Calculated properties

oxygen-containing Σ = 3 (110) twist boundary in body-centred cubic Mo, 1.19 solute atoms per nm² by DFT-PBEsol (remark: the same calculation in r2SCAN missed its lab check) => minimum segregation energy over all sites, relative to the most stable bulk Mo site (negative if bound) -1.41 eV